At the r2SCAN level, Hf4N4W (#87) (under biaxial strain of +2.4% in the (100) plane) shows a computed band gap of 0.00 eV.
At the HSE06+BSE level, C2H8IN (#12) shows a ground-state direct-exciton binding energy of 1.140 eV, a lowest optically allowed excitonic transition energy of 4.477 eV and a 589 nm refractive index with excitonic contributions included of 1.878.
According to r2SCAN+rVV10, AgFePd3 (#63) has a mean density of states in a window of roughly ±0.2 eV centred on EF of 0.462 states/eV per atom, a spin polarization ratio near the Fermi energy of -48.15 % and a largest local spin magnetic moment μ_spin of 3.553 Bohr magnetons.
At the PBEsol level, Cr2N5VZr2 (#160) (fixed Ti2VCr2N5 cell) shows a mean density of states in a window of roughly ±0.2 eV centred on EF of 0.440 states/eV per atom, a spin polarization ratio near the Fermi energy of 1.39 % and a largest local spin magnetic moment μ_spin of 1.948 Bohr magnetons.